Within LAK on r²SCAN geometries, an O atom (bonded to 2 In and 1 Zn at 1.93 to 2.14 Å) in amorphous In-Ga-Zn oxide (In:Ga:Zn = 2:1:3) (defect-free, quenched sample 3) (remark: such values missed their lab check; a learned potential made the glass) is found to have a NQCC C_Q for ¹⁷O of 4.41 MHz. Within HSE06 on r²SCAN geometries, an O atom (bonded to 3 In and 1 Zn; to 2 In and 2 Zn without the defect; 2.54 Å from the defect) at an O vacancy (charge +2; the missing O was bonded to 4 In; nearest metals In at 2.2 Å, In at 2.4 Å, In at 2.5 Å, In at 2.8 Å and Zn at 3.3 Å) in amorphous In-Ga-Zn oxide (In:Ga:Zn = 3:1:1) (remark: such values missed their lab check; a learned potential made the glass; includes a lasting rearrangement of the glass; the sign means little, as η is near 1) is found to have a NQCC C_Q for ¹⁷O of 1.58 MHz. An O atom (bonded to 3 In and 1 Zn; 2.79 Å from the defect) at an O vacancy holding two H (charge 0; as two H on metals; the missing O was bonded to 4 In; nearest metals In at 1.9 Å, In at 2.1 Å, In at 2.4 Å, In at 2.6 Å and In at 3.4 Å) in amorphous In-Zn oxide (In:Zn = 2:1) was studied in HSE06 on r²SCAN geometries (remark: such values missed their lab check; a learned potential made the glass), where its NQCC C_Q for ¹⁷O equals -2.55 MHz. An O atom (bonded to 1 In and 3 Zn; to 1 In and 2 Zn without the defect; 2.77 Å from the defect) at an O vacancy holding one H (charge +1; as H on metal; the missing O was bonded to 1 In and 3 Zn; nearest metals Zn at 1.8 Å, Zn at 2.0 Å, In at 2.4 Å, Zn at 2.5 Å and Zn at 3.0 Å) in amorphous In-Zn-O with In:Zn = 1:3 was studied in HSE06 on r²SCAN geometries (remark: such values missed their lab check; a learned potential made the glass; the sign means little, as η is near 1), where its NQCC C_Q for ¹⁷O equals 3.06 MHz. An O atom (neighbours Ga at 1.85 Å (which has 4 O), Zn at 2.04 Å (4 O), In at 2.07 Å (5 O); 1.38 Å from the defect) at an O vacancy (charge +2; the missing O was bonded to 2 In and 1 Ga; nearest metals Ga at 2.0 Å, In at 2.4 Å, In at 2.4 Å, Zn at 3.1 Å and Ga at 3.3 Å) in amorphous oxide with a metal composition of In:Ga:Zn = 2:1:2 was studied in LAK on r²SCAN geometries (remark: such values missed their lab check; a learned potential made the glass), where its NQCC C_Q for ¹⁷O equals 3.90 MHz and its EFG asymmetry parameter η equals 0.47. Within LAK on r²SCAN geometries, an O atom (bonded to 2 In and 1 Ga; 2.45 Å from the defect) at interstitial H (charge -1; as H on metal; nearest metals In at 1.9 Å, In at 2.3 Å, Ga at 3.0 Å, Ga at 3.1 Å and In at 3.2 Å) in amorphous In-Ga-O with In:Ga = 2:1 (remark: such values missed their lab check; a learned potential made the glass; usually not the lowest form at this charge) is found to have a NQCC C_Q for ¹⁷O of 5.30 MHz. An O atom (bonded to 1 Ga and 2 Zn at 1.84 to 1.96 Å) in amorphous Ga-Zn oxide (Ga:Zn = 1:2) (defect-free, quenched sample 7) was studied in r²SCAN with semicore states (remark: such values missed their lab check; a learned potential made the glass), where its NQCC C_Q for ¹⁷O equals -5.26 MHz. Within HSE06 on r²SCAN geometries, an O atom (bonded to 3 Ga; 2.50 Å from the defect) at interstitial H (charge -1; as H on metal; nearest metals Ga at 1.6 Å, Ga at 2.3 Å, Ga at 2.4 Å, Ga at 2.8 Å and Ga at 3.0 Å) in amorphous In-Ga-O with In:Ga = 1:5 (remark: such values missed their lab check; a learned potential made the glass; usually not the lowest form at this charge) is found to have a NQCC C_Q for ¹⁷O of 5.76 MHz. Within LAK on r²SCAN geometries, an O atom (bonded to 3 In and 1 Zn; 2.27 Å from the defect) at interstitial H (charge -1; as H on metal; nearest metals In at 1.8 Å, Zn at 1.9 Å, In at 2.8 Å, Zn at 2.9 Å and In at 2.9 Å) in amorphous In-Zn-O with In:Zn = 5:1 (remark: such values missed their lab check; a learned potential made the glass; usually not the lowest form at this charge; the sign means little, as η is near 1) is found to have a NQCC C_Q for ¹⁷O of 2.62 MHz. Within LAK on r²SCAN geometries, an O atom (bonded to 2 Ga and 1 Zn; 3.93 Å from the defect) at interstitial H (charge -1; as a hydroxyl; nearest metals Zn at 2.5 Å, Zn at 2.5 Å, Ga at 2.6 Å, Ga at 2.6 Å and Ga at 2.9 Å) in amorphous oxide with a metal composition of In:Ga:Zn = 1:2:1 (remark: such values missed their lab check; a learned potential made the glass; metals trap two of the electrons, and in HSE06 such forms are almost never as stable as charge +1; includes a lasting rearrangement of the glass) is found to have a NQCC C_Q for ¹⁷O of 5.33 MHz. Within r2SCAN, an O atom (bonded to 1 In, 2 Ga and 1 Zn; 3.50 Å from the defect) at interstitial H (charge -1; as a hydroxyl; nearest metals In at 2.4 Å, Ga at 2.5 Å, In at 2.8 Å, In at 2.8 Å and In at 3.2 Å) in amorphous oxide with a metal composition of In:Ga:Zn = 2:1:1 (remark: such values missed their lab check; a learned potential made the glass; it may ionize in a larger cell; metals trap two of the electrons, and in HSE06 such forms are almost never as stable as charge +1; includes a lasting rearrangement of the glass) is found to have a NQCC C_Q for ¹⁷O of 2.31 MHz and an EFG asymmetry parameter η of 0.73. Within r2SCAN, an O atom (bonded to 3 Ga; to 2 Ga and 1 Zn without the defect; 2.98 Å from the defect) at an O vacancy holding two H (charge +2; as one H on metal and a hydroxyl; the missing O was bonded to 2 Ga and 1 Zn; nearest metals Ga at 1.7 Å, Zn at 2.0 Å, Ga at 2.5 Å, Zn at 2.9 Å and Ga at 3.1 Å) in amorphous Ga-Zn-O with Ga:Zn = 2:1 (remark: such values missed their lab check; a learned potential made the glass; includes a lasting rearrangement of the glass) is found to have a NQCC C_Q for ¹⁷O of 5.10 MHz and an EFG asymmetry parameter η of 0.29. Within LAK on r²SCAN geometries, an O atom (bonded to 1 In and 3 Zn; 3.17 Å from the defect) at interstitial H (charge -1; as H on metal; nearest metals Zn at 1.7 Å, Zn at 1.9 Å, In at 2.3 Å, Zn at 2.5 Å and Zn at 3.1 Å) in amorphous oxide with a metal composition of In:Ga:Zn = 5:1:6 (remark: such values missed their lab check; a learned potential made the glass; usually not the lowest form at this charge; includes a lasting rearrangement of the glass) is found to have a NQCC C_Q for ¹⁷O of -1.67 MHz. Within LAK on r²SCAN geometries, an O atom (bonded to 1 Ga and 2 Zn at 1.81 to 1.94 Å) in amorphous In-Ga-Zn oxide (In:Ga:Zn = 1:3:6) (defect-free, quenched sample 5) (remark: such values missed their lab check; a learned potential made the glass) is found to have a NQCC C_Q for ¹⁷O of 5.10 MHz. Within LAK on r²SCAN geometries, an O atom (bonded to 2 In, 1 Ga and 1 Zn; 3.28 Å from the defect) at an O vacancy holding one H (charge +1; as H on metal; the missing O was bonded to 2 In and 2 Ga; nearest metals Ga at 1.8 Å, Ga at 2.1 Å, In at 2.5 Å, In at 2.6 Å and In at 3.6 Å) in amorphous oxide with a metal composition of In:Ga:Zn = 3:2:1 (remark: such values missed their lab check; a learned potential made the glass; the sign means little, as η is near 1) is found to have a NQCC C_Q for ¹⁷O of 2.34 MHz. An O atom (bonded to 3 Ga; 2.90 Å from the defect) at an O vacancy (charge 0; the missing O was bonded to 2 In and 2 Ga; nearest metals Ga at 1.6 Å, In at 1.8 Å, In at 2.5 Å, Ga at 2.8 Å and Zn at 2.9 Å) in amorphous oxide with a metal composition of In:Ga:Zn = 2:3:1 was studied in r2SCAN (remark: such values missed their lab check; a learned potential made the glass), where its NQCC C_Q for ¹⁷O equals 5.40 MHz and its EFG asymmetry parameter η equals 0.65. Within LAK on r²SCAN geometries, an O atom (bonded to 3 Ga at 1.86 to 1.95 Å) in am-Ga2O3 (defect-free quenched configuration #7) (remark: such values missed their lab check; a learned potential made the glass) is found to have a NQCC C_Q for ¹⁷O of 4.83 MHz. Within LAK on r²SCAN geometries, an O atom (bonded to 2 Ga and 1 Zn; 2.48 Å from the defect) at an O vacancy holding two H (charge 0; as two H on metals; the missing O was bonded to 2 Ga and 1 Zn; nearest metals Ga at 1.8 Å, Ga at 2.4 Å, Zn at 2.6 Å, Ga at 3.0 Å and Ga at 3.6 Å) in amorphous oxide with a metal composition of In:Ga:Zn = 1:4:1 (remark: such values missed their lab check; a learned potential made the glass; includes a lasting rearrangement of the glass) is found to have a NQCC C_Q for ¹⁷O of 3.96 MHz. An O atom (bonded to 2 In and 1 Ga; 3.33 Å from the defect) at interstitial H (charge -1; as H on metal; nearest metals Ga at 1.7 Å, In at 2.3 Å, Ga at 2.9 Å, Ga at 3.2 Å and In at 3.3 Å) in amorphous In-Ga-O with In:Ga = 3:1 was studied in r2SCAN (remark: such values missed their lab check; a learned potential made the glass; usually not the lowest form at this charge), where its NQCC C_Q for ¹⁷O equals 4.45 MHz and its EFG asymmetry parameter η equals 0.77. Within HSE06 on r²SCAN geometries, an O atom (bonded to 2 Ga and 1 Zn; 3.49 Å from the defect) at interstitial H (charge +1; as a hydroxyl; nearest metals Ga at 2.5 Å, Zn at 2.6 Å, Ga at 2.7 Å, In at 2.7 Å and In at 2.8 Å) in amorphous In-Ga-Zn oxide (In:Ga:Zn = 1:1:2) (remark: such values missed their lab check; a learned potential made the glass; includes a lasting rearrangement of the glass) is found to have a NQCC C_Q for ¹⁷O of 5.66 MHz. Within LAK on r²SCAN geometries, an O atom (bonded to 3 In and 1 Zn at 2.13 to 2.23 Å) in amorphous oxide with a metal composition of In:Ga:Zn = 4:1:1 (defect-free quenched configuration #5) (remark: such values missed their lab check; a learned potential made the glass) is found to have a NQCC C_Q for ¹⁷O of -2.33 MHz. Within LAK on r²SCAN geometries, an O atom (bonded to 1 In and 3 Zn; 2.91 Å from the defect) at interstitial H (charge -1; as H on metal; nearest metals Zn at 1.6 Å, Zn at 1.6 Å, In at 2.9 Å, In at 2.9 Å and In at 3.2 Å) in amorphous In-Zn-O with In:Zn = 1:1 (remark: such values missed their lab check; a learned potential made the glass; usually not the lowest form at this charge; includes a lasting rearrangement of the glass) is found to have a NQCC C_Q for ¹⁷O of -2.21 MHz. Within HSE06 on r²SCAN geometries, an O atom (bonded to 2 Ga and 1 Zn; to 2 Ga and 2 Zn without the defect; 2.52 Å from the defect) at interstitial H (charge -1; as H on metal; nearest metals Zn at 1.6 Å, Zn at 2.2 Å, Zn at 2.4 Å, Zn at 2.8 Å and Ga at 2.8 Å) in amorphous Ga-Zn-O with Ga:Zn = 1:1 (remark: such values missed their lab check; a learned potential made the glass; usually not the lowest form at this charge; includes a lasting rearrangement of the glass) is found to have a NQCC C_Q for ¹⁷O of 5.59 MHz. Within LAK on r²SCAN geometries, an O atom (bonded to 4 Zn at 1.92 to 2.03 Å) in amorphous Ga-Zn-O with Ga:Zn = 1:5 (defect-free quenched configuration #7) (remark: such values missed their lab check; a learned potential made the glass) is found to have a NQCC C_Q for ¹⁷O of -2.07 MHz. Within LAK on r²SCAN geometries, an O atom (bonded to 2 In and 1 Ga; 3.09 Å from the defect) at an O vacancy holding one H (charge -1; as H on metal; the missing O was bonded to 2 In and 1 Ga; nearest metals In at 1.8 Å, In at 1.8 Å, Ga at 2.1 Å, In at 3.1 Å and Ga at 3.2 Å) in amorphous oxide with a metal composition of In:Ga:Zn = 4:2:3 (remark: such values missed their lab check; a learned potential made the glass; it may ionize in a larger cell; metals trap two of the electrons, and in HSE06 such forms are almost never as stable as charge +1) is found to have a NQCC C_Q for ¹⁷O of 4.86 MHz. An O atom (bonded to 1 In and 2 Ga; 2.96 Å from the defect) at an O vacancy holding one H (charge +1; as H on metal; the missing O was bonded to 1 In and 2 Ga; nearest metals Ga at 1.9 Å, In at 2.2 Å, Ga at 2.4 Å, Ga at 2.9 Å and Ga at 3.5 Å) in amorphous In-Ga-O with In:Ga = 1:1 was studied in HSE06 on r²SCAN geometries (remark: such values missed their lab check; a learned potential made the glass), where its NQCC C_Q for ¹⁷O equals 5.46 MHz. An O atom (bonded to 3 Ga; 2.41 Å from the defect) at an O vacancy holding two H (charge 0; as two H on metals; the missing O was bonded to 3 Ga; nearest metals Ga at 1.9 Å, Ga at 2.3 Å, Ga at 2.4 Å, Ga at 2.9 Å and Ga at 3.0 Å) in amorphous In-Ga-O with In:Ga = 1:2 was studied in LAK on r²SCAN geometries (remark: such values missed their lab check; a learned potential made the glass), where its NQCC C_Q for ¹⁷O equals 5.55 MHz. An O atom (bonded to 1 Ga and 2 Zn; 2.89 Å from the defect) at an O vacancy holding two H (charge 0; as two H on metals; the missing O was bonded to 3 Ga; nearest metals Ga at 1.7 Å, Ga at 1.9 Å, Ga at 2.0 Å, Ga at 3.2 Å and Zn at 3.2 Å) in amorphous Ga-Zn-O with Ga:Zn = 5:1 was studied in LAK on r²SCAN geometries (remark: such values missed their lab check; a learned potential made the glass; includes a lasting rearrangement of the glass), where its NQCC C_Q for ¹⁷O equals 4.42 MHz. Within r2SCAN, an O atom (bonded to 2 In and 1 Ga; 3.45 Å from the defect) at an O vacancy (charge 0; the missing O was bonded to 4 In; nearest metals In at 1.5 Å, In at 1.9 Å, In at 2.4 Å, In at 2.6 Å and In at 3.7 Å) in amorphous oxide with a metal composition of In:Ga:Zn = 10:1:1 (remark: such values missed their lab check; a learned potential made the glass; includes a lasting rearrangement of the glass; the sign means little, as η is near 1) is found to have a NQCC C_Q for ¹⁷O of 3.92 MHz and an EFG asymmetry parameter η of 0.90. An O atom (bonded to 2 Ga and 1 Zn; 3.46 Å from the defect) at interstitial H (charge +1; as a hydroxyl; nearest metals Zn at 2.5 Å, Zn at 2.5 Å, In at 2.6 Å, In at 2.7 Å and In at 2.8 Å) in amorphous oxide with a metal composition of In:Ga:Zn = 1:3:2 was studied in r2SCAN (remark: such values missed their lab check; a learned potential made the glass), where its NQCC C_Q for ¹⁷O equals 6.15 MHz and its EFG asymmetry parameter η equals 0.44.